{"compound": "Zr3TaSi2", "space_group": "P-3m1, no. 164", "method": "GGA-PBEsol", "density of states within about 0.2 eV of the Fermi level [states/eV per atom]": 0.640}